Formula; System; Theory; Remark; O 1s XPS binding energy shift (initial-state approximation) referenced to the mean of all O sites in the defect-free film [eV]; Initial-state O 1s core-level shift (CLS) from the same atom's binding energy in the pristine structure [eV]
a-GaZnO (Ga:Zn = 2:1); "O atom (bonded to 2 Ga and 1 Zn; 2.59 Å from the defect) at interstitial H (charge -1; as H on metal; nearest metals Ga at 1.6 Å, Ga at 2.5 Å, Ga at 2.9 Å, Ga at 3.0 Å and Ga at 3.2 Å)"; r²SCAN; "not checked against measurements; a learned potential made the glass; usually not the lowest form at this charge; without the cell's charged background, about 0.2 eV higher per unit of positive charge; with the core hole its sign may differ"; -0.21; -0.63
amorphous Ga-Zn oxide (Ga:Zn = 5:1); "O atom (bonded to 3 Ga; 2.72 Å from the defect) at an O vacancy holding two H (charge 0; as two H on metals; the missing O was bonded to 3 Ga; nearest metals Ga at 1.9 Å, Ga at 2.1 Å, Ga at 2.6 Å, Ga at 3.0 Å and Ga at 3.4 Å)"; r²SCAN; "not checked against measurements; a learned potential made the glass; with the core hole its sign may differ"; -0.49; -0.21
a-GaZnO (Ga:Zn = 1:1); "O atom (bonded to 1 Ga and 2 Zn; 3.31 Å from the defect) at an O vacancy (charge 0; the missing O was bonded to 4 Zn; nearest metals Zn at 1.8 Å, Zn at 1.8 Å, Zn at 1.9 Å, Zn at 3.0 Å and Ga at 3.3 Å)"; r²SCAN; "not checked against measurements; a learned potential made the glass; with the core hole its sign may differ"; -0.25; 0.08
amorphous In-Zn oxide (In:Zn = 1:1); "O atom (neighbours Zn at 1.95 Å (which has 4 O), Zn at 1.99 Å (4 O), In at 2.11 Å (5 O), Zn at 2.21 Å (5 O); 3.24 Å from the defect) at an O vacancy holding one H (charge -1; as H on metal; the missing O was bonded to 1 In and 2 Zn; nearest metals Zn at 1.8 Å, In at 2.4 Å, Zn at 2.4 Å, In at 3.4 Å and Zn at 3.7 Å)"; r²SCAN; "not checked against measurements; a learned potential made the glass; it may ionize in a larger cell; metals trap two of the electrons, and in HSE06 such forms are almost never as stable as charge +1; without the cell's charged background, about 0.2 eV higher per unit of positive charge; with the core hole its sign may differ"; -0.38; -0.36